InHgTlBrCl5 (space group P1, no. 1) by HSE (remark: doubtful: it includes the strain energy of another functional's geometry) → formation energy referenced to the P312 phases of TlHgInCl6 and TlHgInBr6 -1.335 meV per atom